Simulation summary

- MnThB4 (space group Pbam, orthorhombic): r2SCAN meta-GGA density 8.46 g/cm³, ΔE vs. competing phases 9 meV per atom, cohesive energy 6.21 eV per atom, total DOS at the Fermi energy 0.32 per eV per atom